- Pd2AuSn2(11-20) slab [P3m1], 8.9 Å thick layer: PBEsol mean NN distance 2.677 Å, extent of the slab's atomic coordinates along the surface normal 6.982 Å, minimum nearest-neighbour distance 2.573 Å
- dhcp aluminum(10-10) slab, 4.9 Å thick layer: PBE+D3(BJ) (remark: doubtful) electronic DOS in a window of about ±0.2 eV centered on the Fermi energy 0.426 states/eV per atom